Computed values

Within vdW-DF, trigonal Ba2 Nb2 O15 Sr3 Ta2 [P3m1, No. 156] is found to have an electron band mass of 0.80 mₑ.

tetragonal Cd1 O7 Si2 Sr2 [P-42_1m, No. 113] was studied in RPBE, where its electron band mass equals 0.47 mₑ.